Calculated properties

orthorhombic LiZrNO in Pmmn; SevenNet-l3i5+D3(BJ) (machine-learned potential); atomic volume: 10.8 Å³/atom
trigonal MgIr2Sn2 in P-3m1; DFT (r2SCAN); atomic volume: 18.8 Å³/atom
orthorhombic YCo2Ni2Sn in Cmmm; HSEsol; atomic volume: 15.5 Å³/atom
Pd2CuSn in I4/mmm, -3% biaxial strain in the (010) plane; DFT (r2SCAN); atomic volume: 15.2 Å³/atom